DFT results

Pb2PdCl6 [P21/c], (001) surface, 12.1 Å film by hybrid DFT (HSE06) => ionization potential 7.36 eV
HgZn2S3, film, in (11-20) orientation,, thickness: approx. 8 Å, indexing: ordered cell, substitution: Se for outermost S by PBEsol+D3(BJ) => ionization potential 5.79 eV
AcPtI, bromine dopant on an iodine site in a sheet, 12.5% Br-doped by HSE12 => ionization potential 4.99 eV
SnGeS3 [P2_1/c], ultrathin sheet, thickness 1 layer by rVV10 => ionization potential 5.82 eV